{"compound": "Mn4AlSnGe", "space_group": "P4mm", "method": "r2SCAN meta-GGA", "formation enthalpy [eV/atom]": -0.1}
{"compound": "ScPS4", "space_group": "C2/m", "method": "r2SCAN+rVV10", "formation enthalpy [eV/atom]": -1.1}
{"compound": "ZrTi2O5", "space_group": "C2/m", "method": "r2SCAN+U", "calculated direct band gap [eV]": 1.40}
{"compound": "Zn2AuInO4", "space_group": "R-3m", "method": "HSE06 hybrid DFT", "calculated direct band gap [eV]": 2.39, "calculated band gap including spin-orbit coupling [eV]": 0.73}
{"compound": "(0001) AsF5 surface", "space_group": "R32", "method": "r2SCAN+rVV10", "surface formation energy [J/m²]": 0.1}
{"compound": "Ti5Mn4", "space_group": "I4/mmm", "method": "DFT (PBEsol)", "calculated energy gap [eV]": 0.0}
{"compound": "CsAgF6", "space_group": "Pa-3", "method": "r2SCAN meta-GGA", "formation enthalpy [eV/atom]": -1.5}
{"compound": "ScOsO4", "space_group": "I41md", "system": "transition: Néel", "method": "HSE06 fit to orders, Monte Carlo", "Néel point from a fit to magnetic orders with the HSE06 hybrid functional [K]": 283}
{"compound": "YAl3S6", "space_group": "P4/ncc", "method": "r2SCAN+rVV10", "magnetic moment per atom [μB/atom]": 0.0}
{"compound": "FeMoO3", "space_group": "Pnma", "method": "r2SCAN+U", "remark": "the magnetic order is undecided", "magnetic moment per atom [μB/atom]": 0.4}
{"compound": "Mn4Fe2GaGe", "space_group": "Amm2", "method": "r2SCAN meta-GGA", "formation enthalpy [eV/atom]": -0.1}
{"compound": "ScTa6Ge", "space_group": "P-1", "method": "r2SCAN meta-GGA", "magnetic moment per atom [μB/atom]": 0.0}